Calculations on gaseous Zr(OiPr)2 (name: diisopropoxozirconium) with r²SCAN-D4//ωB97X-D3(BJ) (remark: a ground state's spin is unsure) yield a singlet–triplet electronic energy gap (E_T − E_S) of -0.02 eV. With r2SCAN, we obtain for the 36 Ga atoms in amorphous In-Ga-Zn oxide (In:Ga:Zn = 1:2:1) (defect-free, quenched sample 2) (remark: not checked against measurements; a learned potential made the glass) an average initial-state Ga 1s binding energy shift of the 24 atoms coordinated by 4 O, relative to the average over all Ga atoms of 0.05 eV and an average initial-state Ga 1s binding energy shift of the 12 atoms coordinated by 5 O, relative to the average over all Ga atoms of -0.11 eV. Calculations on gaseous CoHF2 (name: difluorohydridocobalt) with ωB97M-V//ωB97X-D3(BJ) yield a spin multiplicity of the ground state of 3. With PBEsol ΔSCF on r²SCAN+rVV10 geometries, we obtain for a C atom (in C4H12N, which has no bond to the surface; bonded to 3 H and C; 2.6 Å above the adsorbate-free surface's top heavy atom) of reacted HNEt2 (turned into C4H12N (with H from the slab, with no bond to the surface)) on a-SiO2 with OH coverage of 4.1 nm⁻² (coverage 0.69 per nm²) (remark: its lab check passed, but had no case like this; one small patch, and a learned potential made the glass; the surface is metastable, as it has a lower form; other products may be lower) a C 1s BE (vs. E_vac of the adsorbate-free surface, one-point calibration to experiment) of 291.28 eV. With r2SCAN, we obtain for As on N's site in β-Si3N4 (P63/m) (charge +2, on the N site with 3 Si at 1.73 Å) a mean Bader charge on 3 N atoms at 3.2 Å from the defect centre of -2.30 e. Calculations on SiMe3(NMe2) adsorbed on Si(110), with one H on each top Si atom (coverage 0.80 per nm², intact) with r²SCAN+rVV10 yield a shortest non-bonded adsorbate H to surface H distance of 2.29 Å. With transition-state theory on rev-vdW-DF2//r²SCAN+rVV10, we obtain for the reaction [C2H5S]* + HfCl4 → Cl* + [C2H5S]HfCl3 at a full inhibitor layer of ethanethiol (bound by EtSH → C2H5S* + ½ H2; 6.1 per nm²) on Cu (111), bare (1.48 nm² cell, gas at 10 Pa) (remark: not checked against measurements; a lower path may exist; from a constrained structure, not a true saddle; the top may be a constrained point on the way into the layer; with estimated vibrations) an Arrhenius activation energy of the reaction from the adsorbed state at 250 °C of 1.31 eV, a base-10 logarithm of the unimolecular rate constant from the adsorbed state in s⁻¹ at 250 °C of 0.1, a decadic logarithm of the reverse reaction rate constant, k in s⁻¹, at 250 °C of 12.0 and a base-10 logarithm of the reactive sticking coefficient, 250 °C of -14.9. Calculations on an oxygen divacancy (v(O)–v(O)) in ordered Hf0.5Zr0.5O2 (No. 7) (polar orthorhombic phase, Hf and Zr in alternate (001) planes, charge +1, spin 1/2, on the O site with 1 Hf and 2 Zr at a mean 2.11 Å and the O site with 2 Hf and 2 Zr at a mean 2.19 Å, about C1 symmetry, nucleus: Hf with 7 O at 2.04 to 2.26 Å, 6.5 Å from the atom with the most spin) with HSE06 yield a Voronoi atomic spin population ρ of 0.003 electrons and an integrated d spin density inside the atomic PAW sphere of 0.002 electrons. With HSE06, we obtain for a chromium substitutional on yttrium (Cr(Y)) in Al3YN4 (No. 8) (an ordered alloy) (remark: this method missed its lab check on levels) a spectral width of the emission at room temperature (h⁺ capture, initial q = 0) of 0.63 eV. With LAK on r²SCAN geometries, we obtain for an H atom (of a hydroxyl; nearest O at 1.000 and 1.61 Å; its O has In at 2.13 Å (which has 6 O), In at 2.19 Å (5 O), In at 2.30 Å (6 O)) at interstitial H (charge +1; as a hydroxyl; nearest metals Ga at 2.5 Å, In at 2.6 Å, In at 2.6 Å, In at 2.9 Å and In at 2.9 Å) in a-InGaO (In:Ga = 1:2) (remark: such values missed their lab check, which had only other elements; a learned potential made the glass; includes a lasting rearrangement of the glass) a ²H quadrupole coupling constant C_Q of 0.190 MHz and an electric-field-gradient (EFG) asymmetry η of 0.10. Calculations on a Si dangling bond (backed by two Si and one Ge, a centre of the Pb family) near the interface of SiO2 on Si0.75Ge0.25(001) strained to Si (0.9 Å into the Si0.75Ge0.25 from interface 1, total charge 0, reaction: Si• + H2O → Si-OH + H) with r²SCAN + harmonic transition-state theory (remark: one path at one site in one model; the released atom ends up bonded, not free; only H's modes are counted; no tunnelling; not checked against measurements) yield a deuterium kinetic isotope effect (k_H/k_D) on the forward rate constant at 125 °C of 6.0 and a deuterium kinetic isotope effect (k_H/k_D) on the forward rate constant at 400 °C of 3.0. With DD-r²SCAN, we obtain for substitutional silver (Ag(Ge)) in germanium-I (net spin 1 μB at charge 0 and 2 μB at charge -1) (remark: the spin is unsure; such values missed their lab check) a reorganization energy in charge state 0, from the optimized geometry of charge state -1 of 0.05 eV, a dimensionless Huang–Rhys coupling constant S for the defect relaxing in charge state 0 from its charge -1 geometry of 5.1, an effective phonon frequency ħΩ for charge state 0 in the 0/-1 configuration coordinate diagram of 9 meV, a reorganization energy in charge state -1, from the optimized geometry of charge state 0 of 0.05 eV, a dimensionless Huang–Rhys coupling constant S for the defect relaxing in charge state -1 from its charge 0 geometry of 8.1 and an effective phonon frequency ħΩ for charge state -1 in the 0/-1 configuration coordinate diagram of 7 meV.